monoclinic hafnium oxide, S–Y complex (SO–YHf), most favourable atomic arrangement for each defect charge by HSE06 hybrid DFT (remark: not checked against measurements) -> algebraically smallest eigenvalue of P<sub>ij</sub>, the elastic dipole tensor, in the +1 charge state with E<sub>F</sub> at the valence-band edge (positive if the crystal expands) 14.6 eV, middle of the three eigenvalues of the elastic dipole P, charge state q = +1, Fermi level pinned at the VBM, P > 0 for expansion 20.4 eV, highest elastic dipole principal value for the defect with charge +1, Fermi level at the top of the valence band (expansion positive) 27.3 eV
wurtzite gallium nitride (P6<sub>3</sub>mc), Ge–N complex (Ge<sub>Ga</sub>–N<sub>i</sub>), most favourable atomic arrangement for each defect charge by r2SCAN meta-GGA (remark: not checked against measurements) -> P<sub>min</sub> (q = 0), lowest principal value of the elastic dipole tensor P<sub>ij</sub> (P > 0 for expansion) 9.0 eV, intermediate principal elastic dipole component, charge 0 (sign convention: positive = expansive) 10.8 eV, highest principal component of the elastic dipole tensor, P<sub>max</sub> (charge state 0, positive for expansion of the host) 21.5 eV
wurtzite aluminum nitride, Zr–Zr complex (ZrAl–ZrAl), most favourable atomic arrangement for each defect charge by HSE06 hybrid DFT (remark: not checked against measurements) -> algebraically smallest eigenvalue of P<sub>ij</sub>, the elastic dipole tensor, in the -1 charge state with E<sub>F</sub> at the valence-band edge (positive if the crystal expands) 5.8 eV, middle of the three eigenvalues of the elastic dipole P, charge state q = -1, Fermi level pinned at the VBM, P > 0 for expansion 34.1 eV, highest elastic dipole principal value for the defect with charge -1, Fermi level at the top of the valence band (expansion positive) 38.3 eV
4H-silicon carbide, Be–O complex (Be<sub>Si</sub>–O<sub>i</sub>), most favourable atomic arrangement for each defect charge by HSE06 hybrid DFT (remark: not checked against measurements) -> algebraically smallest eigenvalue of P<sub>ij</sub>, the elastic dipole tensor, in the -1 charge state with E<sub>F</sub> at the valence-band edge (positive if the crystal expands) 4.5 eV, middle of the three eigenvalues of the elastic dipole P, charge state q = -1, Fermi level pinned at the VBM, P > 0 for expansion 6.1 eV, highest elastic dipole principal value for the defect with charge -1, Fermi level at the top of the valence band (expansion positive) 25.1 eV
monoclinic zirconia (P2<sub>1</sub>/c), Nb–H complex (Nb<sub>Zr</sub>–H<sub>i</sub>), most favourable atomic arrangement for each defect charge by DD-r²SCAN (remark: not checked against measurements) -> P<sub>min</sub> (q = 0), lowest principal value of the elastic dipole tensor P<sub>ij</sub> (P > 0 for expansion) -5.1 eV, intermediate principal elastic dipole component, charge 0 (sign convention: positive = expansive) -2.3 eV, highest principal component of the elastic dipole tensor, P<sub>max</sub> (charge state 0, positive for expansion of the host) -0.7 eV
ordered Hf<sub>0.5</sub>Zr<sub>0.5</sub>O<sub>2</sub> (Pc), W–vacancy complex (WHf–VO), chemically ordered alloy, most stable configuration at every charge state by DD-r²SCAN (remark: the supercell may bias an open shell's anisotropy; not checked against measurements) -> algebraically smallest eigenvalue of P<sub>ij</sub>, the elastic dipole tensor, in the +3 charge state with E<sub>F</sub> at the valence-band edge (positive if the crystal expands) -11.2 eV, middle of the three eigenvalues of the elastic dipole P, charge state q = +3, Fermi level pinned at the VBM, P > 0 for expansion -2.8 eV, highest elastic dipole principal value for the defect with charge +3, Fermi level at the top of the valence band (expansion positive) 5.1 eV
monoclinic gallium oxide, substitutional Cd impurity at the Ga site (CdGa), most favourable atomic arrangement for each defect charge by HSE06 hybrid DFT (remark: the supercell may bias an open shell's anisotropy; not checked against measurements) -> algebraically smallest eigenvalue of P<sub>ij</sub>, the elastic dipole tensor, in the +1 charge state with E<sub>F</sub> at the valence-band edge (positive if the crystal expands) 7.0 eV, middle of the three eigenvalues of the elastic dipole P, charge state q = +1, Fermi level pinned at the VBM, P > 0 for expansion 11.0 eV, highest elastic dipole principal value for the defect with charge +1, Fermi level at the top of the valence band (expansion positive) 11.7 eV
α-Al2O3 (R-3c), C on Al's site next to Ge on Al's site, in its lowest form at each charge by DD-r²SCAN (remark: the supercell may bias an open shell's anisotropy; not checked against measurements) -> algebraically smallest eigenvalue of P<sub>ij</sub>, the elastic dipole tensor, in the +1 charge state with E<sub>F</sub> at the valence-band edge (positive if the crystal expands) -8.1 eV, middle of the three eigenvalues of the elastic dipole P, charge state q = +1, Fermi level pinned at the VBM, P > 0 for expansion -8.1 eV, highest elastic dipole principal value for the defect with charge +1, Fermi level at the top of the valence band (expansion positive) 14.3 eV
bixbyite In2O3 (Ia-3), N on O's site next to Sn on In's site, in its lowest form at each charge by DD-r²SCAN (remark: the supercell may bias an open shell's anisotropy; not checked against measurements) -> algebraically smallest eigenvalue of P<sub>ij</sub>, the elastic dipole tensor, in the +1 charge state with E<sub>F</sub> at the valence-band edge (positive if the crystal expands) -1.2 eV, middle of the three eigenvalues of the elastic dipole P, charge state q = +1, Fermi level pinned at the VBM, P > 0 for expansion 0.3 eV, highest elastic dipole principal value for the defect with charge +1, Fermi level at the top of the valence band (expansion positive) 2.3 eV
rutile tin dioxide (P4<sub>2</sub>/mnm), Zn–vacancy complex (ZnSn–VO), most favourable atomic arrangement for each defect charge by DD-r²SCAN (remark: the supercell may bias an open shell's anisotropy; not checked against measurements) -> algebraically smallest eigenvalue of P<sub>ij</sub>, the elastic dipole tensor, in the +1 charge state with E<sub>F</sub> at the valence-band edge (positive if the crystal expands) -10.7 eV, middle of the three eigenvalues of the elastic dipole P, charge state q = +1, Fermi level pinned at the VBM, P > 0 for expansion 2.3 eV, highest elastic dipole principal value for the defect with charge +1, Fermi level at the top of the valence band (expansion positive) 15.8 eV